DFT results

According to r²SCAN+rVV10, the (001) surface of Y4Te5S (C2/m) has a work function Φ of 5.54 eV.

At the r2SCAN level, the Pd2 Si2 Zr1 (112) surface (I4/mmm) shows a work function Φ of 4.65 eV.

At the r2SCAN level, the (01-12) surface of W2Al (P-3m1) shows a work function Φ of 4.48 eV.

At the r2SCAN level, the Fe1 Ru1 (221) surface (Pm-3m) shows a work function Φ of 4.39 eV.